Simulation summary

HISS run on N on O's site near the interface of amorphous Al2O3 on amorphous InGaZnO4, 1.8 Å into the amorphous InGaZnO4 from interface 2, at a site bonded to 2 In + 2 Zn (remark: one site in one model; includes a wider rearrangement of the stack; not converged with the cell's size; an unsure charge correction; the same calculation in HSE06 missed its lab check) finished: Fermi level above the amorphous InGaZnO4 VBM at which charge states +5 and +4 have equal formation energy = 2.18 eV
TASK run on carbon substituting for oxygen together with added hydrogen near the amorphous SiO2/amorphous InGaZnO4 interface, 1.2 Å into the amorphous SiO2 from interface 1 (remark: one site in one model; one charge is only metastable; the passivant doesn't stay bonded at the defect; includes a wider rearrangement of the stack; an unsure charge correction; the same calculation in HSE06 missed its lab check) finished: Fermi level above the amorphous InGaZnO4 VBM at which charge states +7 and +5 have equal formation energy = -0.24 eV
DFT-HSE06 run on V_O with 2 added F near the a-HfO2/a-InGaZnO4 interface, 2.0 Å into the amorphous InGaZnO4 from interface 2 (remark: one site in one model; a metastable level; the glass itself may hold the carrier; this method missed its lab check) finished: Fermi level above the amorphous InGaZnO4 VBM at which charge states +1 and 0 have equal formation energy = 1.67 eV